Simulation summary

1. pristine Pt(111), ordered monolayer of the phosphonic acid C12H11O3P (R-PO(OH)2 → RPO3H* + ½ H2, R = biphenyl-4-yl), 3.75 molecules per nm², 1 per cell: rev-vdW-DF2 (remark: this kind of calculation missed its lab check; such changes were mostly too negative) ΔWF upon coating -2.03 eV
2. pristine Al(111), ordered monolayer of the alcohol C10H5F17O (R-OH → RO* + ½ H2, R = 1H,1H,2H,2H-perfluorodecyl), 2.42 molecules per nm², 1 per cell: rev-vdW-DF2 (remark: this kind of calculation missed its lab check; such changes were mostly too negative; a thicker slab binds a little more weakly) ΔWF upon coating -0.50 eV
3. pristine W(110), ordered monolayer of the thiol C18H38S (R-SH → RS* + ½ H2, R = octadecyl), 3.54 molecules per nm², 1 per cell: BEEF-vdW on rev-vdW-DF2 geometries (remark: this kind of calculation missed its lab check; such changes were mostly too negative) ΔWF upon coating -2.02 eV
4. pristine Cu(110), ordered monolayer of the thiol C6H6S (R-SH → RS* + ½ H2, R = phenyl), 3.19 molecules per nm², 2 per cell: BEEF-vdW on rev-vdW-DF2 geometries (remark: this kind of calculation missed its lab check; without the metal adatoms that real thiolates bind; such changes were mostly too negative; a thicker slab binds a little more weakly; a ring has leant over, and binds through its carbons) ΔWF upon coating -0.42 eV
5. bare WC(0001), ending in W, ordered monolayer of the phosphonic acid C8H19O3P (R-PO(OH)2 → RPO3H* + ½ H2, R = octyl), 3.42 molecules per nm², 1 per cell: rev-vdW-DF2 (remark: this kind of calculation missed its lab check; such changes were mostly too negative) ΔWF upon coating -2.53 eV
6. bare ZnO(10-10) in the wurtzite structure, ordered monolayer of the thiol C7H8S (R-SH → RS* + H*, R = benzyl, H* on a surface anion), 3.98 molecules per nm², 2 per cell: BEEF-vdW on rev-vdW-DF2 geometries (remark: this kind of calculation missed its lab check; such changes were mostly too negative) WF shift vs. uncoated substrate (flat-band vacuum-level step) -0.50 eV
7. pristine Ni(111), ordered monolayer of the alkyne C12H5F17 (R-C≡CH → RCC* + ½ H2, R = 1H,1H,2H,2H-perfluorodecyl), 2.75 molecules per nm², 1 per cell: rev-vdW-DF2 (remark: this kind of calculation missed its lab check; such changes were mostly too negative) ΔWF upon coating 0.15 eV
8. uncoated GaN(10-10) substrate, ordered monolayer of the carboxylic acid C3H6O2 (R-COOH → RCOO* + H*, R = ethyl, H* on a surface anion), 3.04 molecules per nm², 1 per cell: optB88-vdW on rev-vdW-DF2 geometries (remark: this kind of calculation missed its lab check; such changes were mostly too negative) WF shift vs. uncoated substrate (flat-band vacuum-level step) -1.59 eV